* Y2Zr4O11 (space group Cc): HSE06 calculated energy gap 5.79 eV
* tetragonal HoOBr (space group P4/nmm): HSE06 (remark: 4f levels left out) calculated energy gap 5.59 eV
* monoclinic indium niobium oxide (InNbO3) (space group Cc): r2SCAN calculated energy gap 0.92 eV
* rhombohedral FeScW2O6F6 (space group R3): r2SCAN+U+rVV10 calculated energy gap 3.06 eV